Simulation summary

At the PBEsol level, baddeleyite-type titanium dioxide (space group P2₁/c, no. 14) shows a calculated band gap E_g of 2.25 eV. Experimentally, TiO2 (anatase, I41/amd) has a band gap of 3.2 eV (bulk value).
At the HSE06 level, ClGeI (space group Pnma, no. 62) (on the lattice of SnClI) shows a calculated band gap E_g of 2.95 eV.
At the AK13 level, FeHO₂ (space group P1, no. 1) shows a calculated band gap E_g of 1.37 eV.
At the AM05 level, CuMgPtSc (space group F4̄3m, no. 216) shows a calculated band gap E_g of 0.00 eV.